Computed values

r2SCAN run on orthorhombic MgGaAlO4 (Imma), (011) surface plane finished: surface energy = 2.11 J/m²
r2SCAN run on tetragonal Ti2TaO5N (I4_1md), (101) surface plane finished: surface energy = 0.93 J/m²
r2SCAN run on tetragonal TlAg2Zn2(AsO4)3 (I4_1/acd), (110) surface plane finished: surface energy = 0.95 J/m²
r2SCAN+rVV10 run on orthorhombic Al5Sb3Te3 (I2_12_12_1), (110) surface plane (remark: may be polar) finished: surface energy = 0.55 J/m²
r2SCAN+rVV10 run on Cs2MgCl4 (Pnma), (010) surface (remark: perhaps lowered by a distortion) finished: surface energy = 0.20 J/m²
r2SCAN run on orthorhombic GeSiB6 (Imma), (110) surface plane finished: surface energy = 2.19 J/m²
r2SCAN run on trigonal Fe2Co3Si (P-3m1), (10-13) surface plane finished: surface energy = 2.56 J/m²
r2SCAN run on tetragonal SrNdAlGeO6 (P4_2/m), (100) surface plane (remark: may be polar) finished: surface energy = 1.66 J/m²